Within r²SCAN ΔSCF on r²SCAN+rVV10 geometries, a surface O atom (bonded to H and Sn, and to Ti of the adsorbate; 0.1 Å above the adsorbate-free surface's top heavy atom) beside the adsorbed product of the step O-H* + TiCl4 → O-TiCl3* + HCl on hydroxylated rutile SnO2(110), with 4.7 terminal OH and 4.7 bridging OH per nm² (coverage 0.78 per nm²) (remark: its lab check passed, but had no case like this; the product may have lower forms) is found to have an O 1s BE (vs. E_vac of the adsorbate-free surface, one-point calibration to experiment) of 536.91 eV, a ΔBE(O 1s) vs. the substrate peak of 0.91 eV, a ΔBE_initial(O 1s) vs. substrate peak of -0.05 eV and a screening component of the substrate-referenced oxygen 1s binding-energy shift of 0.96 eV. Within HSE06 on r²SCAN geometries, a Ga atom (bonded to 5 O at 1.92 to 2.04 Å) in Ga-Zn-O in the amorphous phase (Ga:Zn at. ratio 5:1) (defect-free, quenched sample 4) (remark: such values missed their lab check; a learned potential made the glass) is found to have a C_Q(⁷¹Ga) of 10.8 MHz.